First-principles data

- trigonal PtNiCuAl$_2$ in P3m1, (11-20) face, 6.1-Å-thick slab: PBE (remark: doubtful: it includes the strain energy of another functional's geometry) E$_{surf}$ 1.59 J/m2
- hexagonal Ta$_6$AlSiC$_4$ in P-6m2, arsenic at the silicon position ($\mathrm{As_{Si}}$), 1 out of 4: PBE density of electronic states g(E) within roughly 0.4 eV on either side of the Fermi level 0.348 states/eV per atom
- monoclinic ordered Ba$_{0.25}$Sr$_{0.75}$Pb in Cm: PET-OMat-S (machine-learned potential) ΔH$_f$ -0.56 eV per atom
- monoclinic ordered GaP$_{0.2}$As$_{0.4}$Sb$_{0.4}$ in Cm, neutral vacant gallium site ($\mathrm{Va_{Ga}}$) (site 2 of 5), 30-atom host supercell, chemical potentials taken from the elemental phases: PBEsol formation enthalpy 2.12 eV
- InCr$_2$FeO$_4$Cl$_4$, sheet: LDA (remark: not the ground state) highest spin moment of any atom 3.682 Bohr magnetons
- ScIn2Cu3O6 in C2/m, (010) surface, 4.9 Å film: r2SCAN E$_{surf}$ 1.13 J/m2
- tetragonal ordered In$_{0.25}$Ga$_{0.25}$Al$_{0.5}$N in P-42m, neutral vacant indium site ($\mathrm{Va_{In}}$), periodic cell with 64 atoms: r2SCAN calculated maximum bandgap in the neighbourhood of the Fermi energy 0.955 eV, calculated HOMO-LUMO energy gap ΔE$_{HL}$ 0.730 eV
- rock-salt RbCl, (001) face, 9.8-Å-thick slab: PBE+D3 VBM depth below vacuum 6.02 eV
- orthorhombic Ta$_5$TiC$_6$ in Cmmm, germanium at the carbon position ($\mathrm{Ge_{C}}$) (site 1 of 4), Ge doping level: 16.7%: PBEsol density of electronic states g(E) within roughly 0.4 eV on either side of the Fermi level 0.327 states/eV per atom
- monoclinic NbWS$_4$ in Cm, sheet, layer number N = 1: PET-MAD-S 1.6 (machine-learned potential) (remark: doubtful: it includes the strain energy of another functional's geometry) ΔH$_f$ -1.07 eV per atom
- monoclinic ordered Zr$_{0.6}$Ti$_{0.4}$C in C2/m, (010) face, 9.2-Å-thick slab: PET-OMAD-S (machine-learned potential) E$_{surf}$ 1.78 J/m2
- hexagonal GeSiCSn in P6$_3$mc, indium at the germanium position ($\mathrm{In_{Ge}}$), 1 out of 8: PBEsol density of electronic states g(E) within roughly 0.4 eV on either side of the Fermi level 0.136 states/eV per atom
- Na3Cl2Br in I4/mmm, (110) surface, 8.6 Å film: r2SCAN average nearest-neighbour interatomic distance 2.787 Å, film thickness measured between the outermost atomic centers 6.116 Å, shortest interatomic distance 2.737 Å
- Ga4PAs3 in R3m, Sn substituting for As (site 1 of 3), 1 in 12: PBEsol unit-cell edge length a 3.972 Å, lattice parameter c 39.25 Å, avg. dopant–NN distance (4 neighbors) 2.555 Å, change in average atomic volume 1.563 %
- trigonal WSSe in P3m1: PBE+D3(BJ) ΔH$_f$ -0.74 eV per atom
- hexagonal SrPtAs in P6$_3$/mmc, (11-20) face, 6.3-Å-thick slab: PET-OMAD-S (machine-learned potential) E$_{surf}$ 0.97 J/m2
- NaCl-type ThSb: r2SCAN density of electronic states g(E) within roughly 0.2 eV on either side of the Fermi level 0.707 states/eV per atom, average electron speed at the Fermi level 6.282 10⁵ m/s
- tetragonal ZrCuSiAs in P4/nmm, (100) face, 7.3-Å-thick slab: optB88-vdW (remark: doubtful: it includes the strain energy of another functional's geometry) E$_{surf}$ 1.81 J/m2
- BiSbTeSe$_2$, sheet: HSE06@PBE calculated E$_g$ 0.96 eV
- Sn$_3$S$_2$Se$_3$Te, sheet: PBE VBM depth below vacuum 5.40 eV
- orthorhombic TiNiSi in Pnma, (100) face, 9.2-Å-thick slab: PET-OMat-S (machine-learned potential) E$_{surf}$ 2.50 J/m2
- Cs2SnI6 in Fm-3m: PBEsol ΔH$_f$ -1.15 eV per atom
- monoclinic Si$_3$CGe$_2$ in Cm, neutral germanium self-interstitial ($\mathrm{Ge_{i}}$), 36-atom host supercell, chemical potentials taken from the elemental phases: PET-OMat-S (machine-learned potential) formation enthalpy 2.58 eV
- tetragonal TaRuN in P4/nmm: PBE density of electronic states g(E) within roughly 0.2 eV on either side of the Fermi level 0.722 states/eV per atom, arithmetic mean of the Voigt and Reuss shear moduli 153.8 GPa, VRH-averaged elastic modulus E 392.6 GPa, elastic modulus C$_{11}$ 522.6 GPa, elastic modulus C$_{12}$ 245.3 GPa, elastic modulus C$_{13}$ 178.6 GPa